Simulation summary

bilayer of MoSSe (Se-Mo-S from the bottom) on MoSe2 in AbA AcA stacking, stacking listed bottom to top, anions in uppercase, layers strained to a common in-plane lattice constant by optB86b-vdW (remark: not checked against measurements; sensitive to the choice of valence shells) -> stacking energy relative to AbA BaB 72.00 meV per unit cell, spacing of the atomic planes bounding the van der Waals gap 3.766 Å
bilayer of H-MoSTe (S-Mo-Te from the bottom) on MoSe2 in AbA AcA stacking, stacking listed bottom to top, anions in uppercase, layers strained to a common in-plane lattice constant by DFT-LDA (remark: not checked against measurements) -> stacking energy relative to AbA BaB 74.12 meV per unit cell, spacing of the atomic planes bounding the van der Waals gap 3.632 Å, potential step ΔV (upper minus lower vacuum) 1355.6 mV
bilayer of MoSSe (Se-Mo-S from the bottom) on MoSSe (S-Mo-Se from the bottom) with its upper layer shifted 1/6 of the cell's long diagonal from AbA AcA stacking, sites lettered from the bottom, anions in capitals, AbA BaB is at 1/3 by r2SCAN+rVV10 (remark: not checked against measurements) -> stacking energy relative to AbA BaB 43.78 meV per unit cell, spacing of the atomic planes bounding the van der Waals gap 3.618 Å
bilayer of H-WSTe (S-W-Te from the bottom) on WSe2 in AbA AcA stacking, stacking listed bottom to top, anions in uppercase, layers strained to a common in-plane lattice constant by rev-vdW-DF2 (remark: not checked against measurements; sensitive to the choice of valence shells) -> stacking energy relative to AbA BaB 74.60 meV per unit cell, spacing of the atomic planes bounding the van der Waals gap 3.660 Å
bilayer of WSSe (Se-W-S from the bottom) on WSe2 midway between AbA BaB and AbA CbC stacking, stacking listed bottom to top, anions in uppercase, layers strained to a common in-plane lattice constant by DFT-LDA (remark: not checked against measurements) -> stacking energy relative to AbA BaB 33.96 meV per unit cell, spacing of the atomic planes bounding the van der Waals gap 3.284 Å, potential step ΔV (upper minus lower vacuum) -683.2 mV
a bilayer of WSSe (S-W-Se from the bottom) on WSSe (Se-W-S from the bottom) midway between AbA BaB and AbA CbC stacking, sites lettered from the bottom, anions in capitals by r2SCAN+rVV10 (remark: not checked against measurements) -> stacking energy relative to AbA BaB 19.03 meV per unit cell, spacing of the atomic planes bounding the van der Waals gap 3.231 Å
antiparallel bilayer of WSe2 with its upper layer shifted 5/6 of the cell's long diagonal from AbA AcA stacking, sites lettered from the bottom, anions in capitals, AbA BaB is at 1/3 by r2SCAN+rVV10 (remark: not checked against measurements) -> stacking energy relative to AbA BaB 50.92 meV per unit cell, spacing of the atomic planes bounding the van der Waals gap 3.635 Å
antiparallel bilayer of WS2 in AbA AcA stacking, stacking listed bottom to top, anions in uppercase by DFT-LDA (remark: not checked against measurements) -> stacking energy relative to AbA BaB 65.20 meV per unit cell, spacing of the atomic planes bounding the van der Waals gap 3.630 Å